Simulation summary

We ran r²SCAN molecular dynamics on the O PKA in InGaZnO4 (IGZO) (layered Ga/Zn-ordered phase, axes b < a < c, first shell 1 Ga and 3 In, N = 182, 0 K, initial velocity along [1 -0.25 -0.31], 65° from the nearest neighbour bond, O atom 4.5 Å along the track at 0.7 Å impact parameter, one trajectory, recoil energy 13.1 eV) (remark: may be off, as a trajectory didn't conserve energy well) and found that its time at which the potential energy reaches its maximum is 96.4 fs, its recoil atom displacement at peak potential energy is 3.76 Å, its d_min(Ga–Ga) reached in the cell is 2.95 Å, its minimum Ga–In distance reached in the cell is 3.21 Å, its minimum Ga–O distance reached in the cell is 1.69 Å and its minimum Ga–Zn distance reached in the cell is 2.92 Å.